DFT results

r2SCAN+rVV10 predicts that monoclinic Ag4SbTe2 (C2, No. 5) has a field gradient Vzz (Sb) of 11.9 ×10²¹ V/m², a field gradient's asymmetry (Sb) of 0.69, a quadrupole coupling size (Sb) of 156 MHz and a highest NQR line (Sb) of 43.4 MHz.